Simulation summary

InSe (R3m), sheet, 1 layer; PBE+D3 (remark: doubtful: it includes the strain energy of another functional's geometry); formation energy: -0.48 eV per atom